First-principles data

N12 gives a Se substitutional on S (Se_S) (site 3 of 5) in a sheet of Hf₃Ti₂S₁₀ (on 1 of 20 sublattice sites) an electron affinity of 5.4 eV.